With HSE12, we obtain for ordered Mg0.125Hg0.125Zn0.75Se0.125S0.125Te0.75 (Cm) (remark: doubtful: it includes the strain energy of another functional's geometry) a mixing energy relative to Mg2Zn6SeSTe6 and Hg2Zn6SeSTe6 in the Cm structure of -2.614 meV/atom.
With r2SCAN+rVV10, we obtain for the point defect S_I (site 2 of 3) in tin iodide SnI2 (C2/m) (substituted fraction x = 1/18) (remark: doubtful: the moment doesn't fit the electron count, so bands are partly filled on this k-mesh) a net spin magnetisation per cell of 0.717 μB and a highest spin moment of any atom of 0.078 μB.